First-principles data

- BaTcI6 (space group R-3m): r2SCAN+rVV10 enthalpy of formation -0.84 eV/atom
- gallium(III) telluride (space group Cc): PBE enthalpy of formation -0.32 eV/atom; vs lab value: Ga2Te3 (F-43m): formation enthalpy -193 kJ/mol (298 K, calorimetry)
- LuCd2TaO6 (space group R-3): r2SCANh enthalpy of formation -2.60 eV/atom
- RaSrHfO4 (space group C2/m): r²SCAN enthalpy of formation -3.34 eV/atom
- NaMnPO4·3H2O (space group P3): r²SCAN enthalpy of formation -1.59 eV/atom
- Ca2CoNi3 (space group R-3m): PBE enthalpy of formation -0.10 eV/atom
- Hf4Ir7Si6 (space group Im-3m): r²SCAN enthalpy of formation -1.04 eV/atom
- BaGaSiH (space group P3m1): r²SCAN enthalpy of formation -0.53 eV/atom
- Ba5Te3I4 (space group C2/m): r²SCAN enthalpy of formation -2.02 eV/atom
- RbRa2SbBr2 (space group P-3m1): r2SCAN+rVV10 enthalpy of formation -1.77 eV/atom
- KBaBi (space group F-43m): vdW-DF-cx enthalpy of formation -0.70 eV/atom
- La2FeAs4 (space group Fmm2): r²SCAN enthalpy of formation -1.00 eV/atom
- Sr2Pt2In (space group Immm): r²SCAN enthalpy of formation -0.88 eV/atom
- Ag2SrSiTe4 (space group I-42m): HSE06 enthalpy of formation -0.60 eV/atom
- YbSb2O4Cl (space group P4/mmm): r²SCAN enthalpy of formation -2.08 eV/atom
- AgSbBr6 (space group R-3): HSEsol enthalpy of formation -0.42 eV/atom